Simulation summary

Sn4SI6 [C2/m] by DFT-HSE06 => calculated direct gap Eg^dir 1.83 eV